Formula & Space group & Theory & Result \\
\hline
RbCd$_2$GaO$_4$ & I$\bar{4}$2m, tetragonal & r2SCAN & energy separation ΔE to the next valence band 0.10 eV \\
HfZrRh & I4mm, tetragonal & r2SCAN & mean Bader atomic volume of hafnium 16.9 Å3; mean Bader atomic volume of zirconium 16.3 Å3; mean Bader atomic volume of rhodium 22.5 Å3 \\
HfVMn & Amm2, orthorhombic & r2SCAN & mean Bader atomic volume of hafnium 15.8 Å3; mean Bader atomic volume of vanadium 14.9 Å3; mean Bader atomic volume of manganese 16.8 Å3 \\
InPuBr$_4$ & C2/c, monoclinic & r2SCAN+rVV10 & modulus of the Pu atomic spin moment with SO coupling 4.62 μB; total spin magnetic moment with spin-orbit coupling 4.86 μB per formula unit \\